Sc4Ga3BN8 [Pm, no. 6], at 1.5 GPa
functional: DFT (PBE)
a-axis lattice constant: 5.891 Å
unit-cell edge length b: 3.360 Å
cell length c: 9.920 Å
theoretical density: 4.328 g/cm^3
average nearest-neighbor distance ⟨dNN⟩: 1.897 Å
minimum distance from Ga to its nearest neighbors: 1.914 Å

Sc2Se3 [Pnma, no. 62]
functional: r2SCAN meta-GGA
a-axis lattice constant: 10.59 Å
unit-cell edge length b: 3.786 Å
cell length c: 10.63 Å
theoretical density: 5.091 g/cm^3
average nearest-neighbor distance ⟨dNN⟩: 2.755 Å
minimum distance from Sc to its nearest neighbors: 2.747 Å
experimental value: Sc2Se3 (Sc2S3 type, orthorhombic, Fddd): density = 4.55 g/cm³ (298 K)